formula	space group	method	computed band-gap energy [eV]
YHfTaO6	P312	r2SCANh	5.60
BiInS2	C2/m	r2SCAN+rVV10	0.00
PbPtS3	Pnma	HSE	0.84
Cu2Nb4O11	C2/c	r2SCAN+U	1.52
ScTiN2	I4_1/amd	GGA-PBEsol	0.00
AuVO3	Imma	DD-r2SCANH with spin-orbit coupling	1.85
PbTiO3	R3m	HSE	3.55
Cs7Ag3	P-3m1	GGA-PBEsol	0.00
Gd2Si3O9	P6_3/mcm	HSE	6.27
CdSnSe3	C222_1	HSE	1.88
TaRe2Mn	Fm-3m	r²SCAN	0.00
Al3O3(PO4)	P31m	HSE	7.15
Pb2Cd3O7	Cmc21	r²SCAN	0.00
Ge3SiO4Se4	P-4	r²SCAN	2.28
InGa7O12	P-1	HSE	3.93
SrGe2O5	P-1	PBE0	5.08